Simulation summary

With GGA-PBEsol, we obtain for a freestanding sheet of TiReS$_{4}$ a mean density of states in a window of roughly ±0.2 eV centred on E$_{F}$ of 0.325 states/eV per atom.

With GGA-PBE, we obtain for rock salt GeC [Fm$\bar{3}$m, cubic] a mean density of states in a window of roughly ±0.2 eV centred on E$_{F}$ of 0.415 states/eV per atom and a ⟨v$_{F}$⟩ of 6.841 10⁵ m/s.

With WC, we obtain for RuRh$_{2}$Al$_{3}$ [Cmmm, orthorhombic] a mean density of states in a window of roughly ±0.2 eV centred on E$_{F}$ of 0.219 states/eV per atom.

With GGA-PBEsol, we obtain for CeRhZn$_{2}$In$_{3}$ [P$\bar{4}$m2, tetragonal] (on the lattice of CeRhCd2In3) a mean density of states in a window of roughly ±0.2 eV centred on E$_{F}$ of 1.242 states/eV per atom, a spin polarisation in the vicinity of the Fermi level of 58.47 % and a highest spin magnetic moment among all atomic sites of 0.638 μ_B.